Simulation summary

P-3m1 Pt2Al3(01-12) roughened by 0.5 monolayer of its own atoms on random lattice sites, mean of 2 samples, 151 Å² surface cell; PBEsol + SOC + Boltzmann transport (remark: the same calculation in r2SCAN missed its lab check on pure metals); diffuse scattering fraction 1 - p (0 for specular scattering): 0.826; (ρ_film − ρ0)·t/2 for a thick film with two identical surfaces, averaged over current directions: 24.67 μΩ cm nm; excess resistivity × film thickness per surface, thick-film limit, for current flow along [2-1-10]: 18.71 μΩ cm nm; excess resistivity × film thickness per surface, thick-film limit, for current flow along [01-1-1]: 30.66 μΩ cm nm
Ti substituting for Ru at the coincidence interface of RuAl(110) with Ti-terminated TiN(111), one solute atom per 1.64 nm², matched at 13:21 surface cells, rotated by 11.3°, TiN strained by 1.7% and -1.2%; DFT-PBEsol (remark: the same calculation in r2SCAN missed its lab check; an idealized interface, with no sites tried inside the TiN; the conductor would break within itself first); Rice-Wang change in work of separation per solute atom, solute on the RuAl fracture surface (negative if embrittling): -0.91 eV
β-Ga2O3 [C2/m], bismuth incorporated on the gallium sublattice, charge +2, on the Ga site with 6 O at 1.94 to 2.07 Å; DFT-r2SCAN (remark: such values missed their lab check, which had only other elements); initial-state Ga 2p core-level binding-energy shift relative to the perfect crystal, averaged over 4 atoms 3.2 Å from the defect center: 0.89 eV; initial-state Ga 2p BE shift vs. pristine bulk (one atom at 3.4 Å from the defect center, lower-valued of 2 distinct environments there): 0.74 eV; average initial-state Ga 2p core-level shift (CLS, binding-energy scale) from pristine bulk for 2 atoms in the shell 3.4 Å from the defect center, higher in value of the shell's 2 environments: 0.88 eV
non-crystalline HfO2 with 6.7 surface OH groups per square nanometer, MoCl5 adsorbed on a full inhibitor layer of acetylacetone (enol) (bound by Hacac + OH* → C5H7O2* + H2O; 3.3 per nm²), less one molecule per cell,, 1.19 nm² cell; r2SCAN+rVV10 (remark: not checked against measurements; one patch of a glass that a learned potential made); non-dissociative adsorption energy (negative if bound): -0.82 eV
a-InGaZnO4 cooled at a rate of 3 × 10¹² K/s, O atom (bonded to 2 In and 2 Ga; to 1 In, 2 Ga and 1 Zn without the defect; 2.03 Å from the defect) at an O vacancy (charge +2; the missing O was bonded to 3 In; nearest metals In at 2.2 Å, In at 2.3 Å, In at 2.4 Å, Zn at 2.8 Å and Ga at 3.4 Å); DFT-r2SCAN (remark: not checked against measurements; a learned potential made the glass; includes a lasting rearrangement of the glass; without the cell's charged background, about 0.2 eV higher per unit of positive charge; with the core hole its sign may differ); initial-state contribution to the O 1s binding energy shift from the average over O atoms in the defect-free film: 0.57 eV; initial-state contribution to the O 1s binding energy shift, referenced to the same atom with no defect present: 0.49 eV
gas-phase dissociative electron attachment e⁻ + Ti(vinyl)Cl3 → Ti(vinyl)Cl2⁻ (rearranged) + Cl; PBE0-D3(BJ)//ωB97X-D3(BJ) (remark: not checked against measurements); thermochemical threshold at 0 K: 2.43 eV
clean Mo(110) surface, reaction Mo(PhEt)2 → C16H19Mo* + H* (by C-H scission; Mo(PhEt)2 = bis(ethylbenzene)molybdenum) at a full inhibitor layer of acetylacetone (enol) (bound by Hacac → C5H7O2* + ½ H2; 3.3 per nm²), 1.54 nm² cell; r2SCAN+rVV10 (remark: not checked against measurements); transition-state energy relative to the separated reactants: 1.60 eV; activation energy from the adsorbed state: 2.35 eV; ΔETS, inhibited minus uninhibited surface, each at its best site: 5.13 eV; reaction energy from the separated reactants to the adsorbed products: 0.69 eV
amorphous indium zinc oxide with an atomic In:Zn ratio of 5:1, In atom (bonded to 5 O; 2.70 Å from the defect) at interstitial H (charge -1; as H on metal; nearest metals In at 2.0 Å, In at 2.0 Å, In at 2.7 Å, In at 3.1 Å and In at 3.2 Å); DFT-r2SCAN (remark: not checked against measurements; a learned potential made the glass; usually not the lowest form at this charge; includes a lasting rearrangement of the glass; without the cell's charged background, about 0.2 eV higher per unit of positive charge; with the core hole its sign may differ); initial-state contribution to the In 1s binding energy shift from the average over In atoms in the defect-free film: -0.01 eV; initial-state contribution to the In 1s binding energy shift, referenced to the same atom with no defect present: 0.20 eV
W [Im-3m], freestanding nanowire (growth direction [100], diameter 1.01 nm), 16 atoms per repeat, 300 K, current along the wire; PBEsol on rescaled r2SCAN geometries (remark: not checked against measurements); ballistic conductance: 15.4 G₀; ballistic Landauer conductance per cross-sectional area G/A: 1.49 ×10¹⁵ S/m²; ratio of ballistic conductance per cross-sectional area to that of the bulk: 1.51; conductivity relative to bulk at the same constant relaxation time: 1.01
L12 Rh3Zr, r2SCAN structure; LAK + Boltzmann transport with a constant mean free path (remark: the same calculation in r2SCAN missed its lab check); ordinary low-field Hall coefficient RH at 295 K (negative for electrons): 1.07 ×10⁻¹⁰ m³/C
wz-Al0.67Sc0.33N with a cation-site Ga concentration of 16.7%, (0001) film at +3% biaxial strain, one quasi-random Al24Sc16Ga8N48 cell, single domain; DFT (LDA) (remark: not checked against measurements); C11: 284 GPa; C12: 142 GPa; C13: 132 GPa; C33: 140 GPa; C44: 116 GPa
beta-Si3N4 [P63/m], arsenic incorporated on the nitrogen sublattice, charge +1, spin 1/2, on the N site with 3 Si at a mean 1.73 Å, about C3h symmetry, nucleus: N with 3 Si at 1.71 to 1.74 Å, 3.01 Å from the atom with the most spin, mean of 6 alike; r2SCAN on HSE06 geometries (remark: this charge is never the stable one); e²Qq/h (¹⁴N): -2.09 MHz; Voronoi spin population of the atom: 0.014 electrons
reaction Ti(CH3)2Cp2(g) + 2 SiH2I2(g) → TiSi2(s) + 12/5 CpH(g) + 4/5 H2(g) + 4 HI(g); optB88-vdW//rev-vdW-DF2 (remark: this method missed its lab check, putting depositions too far uphill); electronic contribution to the reaction energy: 4.10 eV; free energy of reaction, ΔGr, at 200 °C and a partial pressure of 1 bar for each gas: 1.13 eV; free energy of reaction, ΔGr, at 300 °C and a partial pressure of 1 bar for each gas: 0.60 eV; free energy of reaction, ΔGr, at 400 °C and a partial pressure of 1 bar for each gas: 0.07 eV
H2O2-mediated Nb–O bond scission in the Nb2O5 model cluster NbO(OH)2-ONbO(OH)2 in water without cleavage of the etchant's O–O bond, 3 further explicit waters, etchant at 1 mol/L, a path on which the metal first binds the new group; r2SCAN-D4/SMD//B3LYP-D4 (remark: this method missed its lab check; the metal has fewer neighbors than in many solids, so may react far more easily than its film; the metal may hold too few waters; ωB97M-V's barriers on metals are below measured ones; forms with a further bridge, which can be much lower, were left out); Gibbs free energy barrier at 25 °C (largest rise from the reactants or any preceding minimum): 10.5 kJ/mol; log10 of the reaction rate per bond in 1/s from the Eyring equation at 25 °C with 1 M etchant: 10.9
gas-phase reaction [WOF4]2 → 2 WOF4; CCSD(T)//PBE0-D3(BJ) (remark: not checked against measurements); ΔH_diss at 298 K: 68.4 kJ/mol
ferromagnetic Ni(100) slab with one C-for-Ni substitution 1.7 Å below the surface, C relaxes off the site; rev-vdW-DF2; C height above the topmost atoms of the clean surface: 0.36 Å; Δr(C) relative to the lattice site: 2.05 Å; shortest C–Ni distance: 1.81 Å; atoms-in-molecules (AIM) charge of carbon: -0.58 e; change in the slab's magnetic moment: -2.4 μB; maximum relaxation distance of any host atom: 0.05 Å